Simulation summary

compound & case & method & remark & distance from the Pd atom to its nearest neighbour, As (charge -1) [Å] & displacement of the Pd atom from the lattice site (charge -1) [Å] \\
\hline
CuAu-ordered Ga$_{0.5}$Al$_{0.5}$As & Pd$_\text{Al}$ center, ordered alloy & r2SCAN & this charge state isn't settled & 2.45 & 0.12 \\